{"compound": "L12 TiRh3", "system": "Pb atom occupying a Ti lattice site, site fraction 1/8", "method": "LDA", "density of states within about 0.4 eV of the Fermi level [states/eV per atom]": 0.856}
{"compound": "MnFe3B4", "space_group": "Pmm2", "system": "Zn atom occupying a Fe lattice site (site 3 of 3), site fraction 1/12", "method": "r²SCAN", "density of states within about 0.4 eV of the Fermi level [states/eV per atom]": 0.414, "spin polarisation near the Fermi level [%]": -33.11, "net spin moment of the cell [μB]": 30.55, "largest spin moment on one atom [μB]": 2.432}